formula & case & theory & remark & log10 of the ratio of the uptake rate on W(110) to that on Si₃N₄ at 150 °C & log10 of the ratio of the uptake rate on W(110) to that on Si₃N₄ at 250 °C \\
\hline
bare W(110) versus amorphous Si3N4 with 4.3 NH2 and 4.3 NH per nm² & initial uptake of tetrakis(dimethylamido)hafnium after the inhibitor trichloro(propyl)silane (100 Pa; a layer with a one-molecule gap in each cell wherever it stays), precursor at 10 Pa & transition-state theory on r2SCAN+rVV10 (no better than guessing on published processes) & this method missed its lab check on sticking probabilities; first steps on ideal surfaces, not a film's selectivity; one patch of a glass that a learned potential made; the slab has a lower form; this approach missed its lab check on selectivity; uptake on Si3N4 may be too low; uptake on W(110) is rough & 18.1 & 16.7 \\